Computed values

Task: estimate the r2SCAN+D4 result for the CdHg₄SSe₄ (010) surface [#44] (6.5 Å slab).
Answer: theoretical energy gap 0.87 eV

Task: estimate the PBEsol result for the (001) surface of TiNb10 [C2/m] (6.2 Å film).
Answer: surface energy σ 2.63 J/m^2